Crystal, Space group, Method, Hole mass in the heaviest direction [mₑ], Holes' distance to the next band at their edge [eV], "Holes' least distance to the next band, among the states near their edge [eV]", Distance from the holes' edge to the other spin's [eV]
orthorhombic InGa2N3, Cmc21, r2SCAN+rVV10, 1.81, 0.00, 0.00, 0.00